Simulation summary

Task: estimate the r2SCAN meta-GGA result for interstitial H atom at the P-type core of a perfect 60-degree dislocation in InP in F-43m (Burgers vector 1/2⟨110⟩, line along ⟨110⟩, glide plane (111), core structure: glide set, with a 5/7 ring and a single period, one defect per 16.7 Å of line) (remark: this method missed its lab check in Si; includes the potential of a charged line, which depends on the cell).
Answer: binding energy to the dislocation in charge state +1 (positive = attractive) 1.48 eV

Q: What does r2SCAN meta-GGA give for Si-site Rh at a perfect (undissociated) screw dislocation in Si in Fd-3m (Burgers vector 1/2⟨110⟩, line along ⟨110⟩, core structure: glide set, reconstructed with a double period, one defect per 15.4 Å of line) (remark: this method missed its lab check)?
A: The defect–dislocation interaction energy, attraction counted as positive, Fermi energy 0.21 eV above the valence band edge is 0.67 eV and the defect–dislocation interaction energy, attraction counted as positive, Fermi energy 0.57 eV above the valence band edge is 1.25 eV.

Q: What does HSE06 on r²SCAN geometries give for substitutional Si on the C site at the Si core of the 90° Shockley partial on the basal plane in SiC in P63mc (4H polytype, Burgers vector 1/3⟨1-100⟩, line along ⟨11-20⟩, glide plane (0001), core structure: glide set, with the single-period reconstruction, one defect per 12.3 Å of line) (remark: the same calculation in r2SCAN missed its lab check in Si)?
A: The binding energy to the dislocation in charge state 0 (positive = attractive) is 2.38 eV and the binding energy to the dislocation in charge state +1 (positive = attractive) is 3.11 eV.

Task: estimate the HSE06 on r²SCAN geometries result for Ga-site Al at the 30° As-core Shockley partial in GaAs in F-43m (Burgers vector 1/6⟨112⟩, line along ⟨110⟩, glide plane (111), core structure: glide set, with its core atoms paired along the line, one defect per 16.0 Å of line) (remark: the same calculation in r2SCAN missed its lab check in Si).
Answer: defect–dislocation interaction energy, attraction counted as positive, Fermi energy 0.12 eV above the valence band edge 0.01 eV and defect–dislocation interaction energy, attraction counted as positive, Fermi energy 0.93 eV above the valence band edge 0.04 eV